Computed values

- NbTa2N3 (#190), (10-10) facet, 4.5-Å-thick slab: PET-MAD-S 1.6 (machine-learned potential) E_surf 3.1 J m-2
- HfTiCN (#160), (11-20) facet, 7.9-Å-thick slab: MACE-MPA-0 (machine-learned potential) E_surf 3.0 J m-2
- MoW (#65), (100) facet, 6.3-Å-thick slab: PBEsol (remark: doubtful: it includes the strain energy of another functional's geometry) E_surf 3.9 J m-2
- CrB-type VB, (001) facet, 7.4-Å-thick slab: PBE E_surf 3.9 J m-2